Computed values

We ran revPBE+D3(BJ) on orthorhombic tridymite (silica) [C222_1] ([010] axis strained uniaxially by +1.5%) and found that its mean electron mass is 0.82 electron masses. When SiO2 (amorphous) is measured, the electron mass is 0.5 m_e (film, tunnelling effective mass, thermally grown thin oxide, Fowler-Nordheim tunnelling). When ordered Sn0.5Si0.5O2 [Ima2] is calculated with DFT (r2SCAN), the mean electron mass is 0.72 electron masses. We ran rev-vdW-DF2 on InGa2P3 [I-4m2] (-2.4% uniaxial strain along [100]) and found that its mean electron mass is 0.07 electron masses. We ran DFT-LDA on GaPO4 (gallium phosphate) [I-4] ([110] axis strained uniaxially by +2.4%) and found that its mean electron mass is 1.09 electron masses. We ran DFT (r2SCAN) on a free-standing 2D crystal of LaYGeI2 (in-plane ε_xx = ε_yy = -0.75%) and found that its mean electron mass is 0.28 electron masses. When MgAg2SiSe4 [I-4] (cell parameters taken from MgAg2SiS4) is calculated with DFT (PBEsol), the mean electron mass is 0.15 electron masses. We ran DFT (PBEsol) on BaCaTi2O6 [Amm2] (+2% biaxial strain in the (001) plane) and found that its mean electron mass is 0.85 electron masses. We ran DFT (PBE) on ZnTlGaO4 [R3m] (-1% uniaxial strain along [11-20]) and found that its mean electron mass is 0.11 electron masses. We ran DFT-LDA on In2AlGaSSe3 [P3m1] and found that its mean electron mass is 0.11 electron masses. When K4ZnAsP [R3m] (+3% uniaxial strain along [11-20], other dimensions held) is calculated with DFT (PBEsol), the mean electron mass is 0.25 electron masses. When Mg6CdZnO8 [P4/mmm] (-1% uniaxial strain along [001]) is calculated with DFT (PBE), the mean electron mass is 0.27 electron masses. When ordered LiBr0.75Cl0.25 [Pm-3m] (+1.12% shear, axes [001] and [110]) is calculated with DFT (r2SCAN), the mean electron mass is 0.39 electron masses.